First-principles data

TiSi2 (Fddd), free-standing 1.7 nm thick (001) film, with a the shortest axis and c the longest, 8 atomic layers, with 5.1 F atoms/nm² adsorbed in an ordered layer on the top face, 300 K, current along [100]
functional: RPBE on rescaled r²SCAN geometries
remark: not checked against measurements
ballistic conductance per width: 10.1 G₀/nm
ballistic conductance per cross-sectional area: 0.454 ×10¹⁵ S/m²
ratio to the bulk's ballistic conductance per area: 0.687
ratio to the bulk's conductivity (at the same constant relaxation time): 0.504
ratio to the clean film's ballistic conductance (along the same crystal direction): 0.853

Ni2Al3 (P-3m1), (0001) surface, D513 structure, 19.4 Å slab, relaxed in the 1×1 cell, cut between atomic planes 1.44 Å apart, with Al outermost on both sides, for the Al atom 1.58 Å below the outermost atom
functional: r²SCAN
outward displacement from the bulk site: 0.06 Å
lateral displacement from the bulk site: 0.00 Å
Bader charge: 1.80 e
shortest Al-Ni distance: 2.409 Å

InGaZnO4 (#10), Ga on the Zn site next to the O self-interstitial, Ga and Zn ordered in rows, charge 0, spin 1/2, about C1 symmetry, nucleus: O with 2 Ga at 1.81 to 1.91 Å and 1 Zn at 2.13 Å, 2.09 Å from the atom with the most spin
functional: r²SCAN on HSE06 geometries
remark: this charge is never the stable one
quadrupole coupling eQVzz/h of ¹⁷O: -4.63 MHz
net spin on the atom (in its Voronoi cell): 0.382 electrons

NiSi2(s) growth from Ni(CO)4 and Si2H6 vapors with 4 CO and 3 H2 as gaseous by-products per formula unit
functional: ωB97M-V with measured sublimation enthalpies and rev-vdW-DF2's formation energy of the solid
remark: this method missed its lab check
reaction enthalpy at 298 K: -0.79 eV